First-principles data

At the r²SCAN-D4//ωB97X-D3(BJ) level, an intermediate of the gas-phase insertion MoOCl3 + SiF2 → MoO(SiClF2)Cl2 (doublet, with both the old and the new bonds) (remark: not checked against measurements) shows an enthalpy at 298 K relative to the separated reactants of -123.1 kJ/mol.